amorphous gallium zinc oxide with an atomic Ga:Zn ratio of 5:1, Ga atom (bonded to 4 O; 3.75 Å from the defect) at an O vacancy holding two H (charge 0; as two H on metals; the missing O was bonded to 3 Ga; nearest metals Ga at 1.8 Å, Ga at 2.1 Å, Ga at 2.2 Å, Ga at 3.1 Å and Zn at 3.4 Å) by r²SCAN (remark: such values missed their lab check; a learned potential made the glass) → NQCC C_Q for Ga-71 -16.3 MHz, ηQ 0.72